With r²SCAN with HSE06 band edges, we obtain for Hf vacancy in beta-HfMo2O8 (C2/c) (in the growth that favours it most) a midgap formation energy of 7.03 eV.